First-principles data

| Crystal | Symmetry | Case | Theory | Remark | Result |
|---|---|---|---|---|---|
| amorphous SnO2 | - | one Kr atom | transition-state theory on r2SCAN+rVV10 | not checked against measurements; a learned potential made the glass; uncertain by an order of magnitude or more; a real film may be far more permeable; in some cells a lower path may be missing, or what the saddle joins is unconfirmed, or one of the path's saddles is unconfirmed, so the barrier may be too low, or the top is approximate, as no saddle converged | log10 of the permeability in mol/(m s Pa) (dilute gas, 25 °C, median over 5 cells) -116.0; log10 of the permeability in mol/(m s Pa) (dilute gas, 200 °C, median over 5 cells) -78.5; log10 of the permeability in mol/(m s Pa) (dilute gas, 400 °C, median over 5 cells) -59.6 |
| alpha-quartz GeO2 | P3121 | Co on Ge's site, in the growth that favours it most, with chemical potentials relative to the elements of -1.77 eV for Co and -3.08 eV for Ge | r2SCAN with HSE06 band edges | not converged with the cell's size; not checked against measurements | formation energy with Fermi level at valence band top (charge +2) 0.93 eV |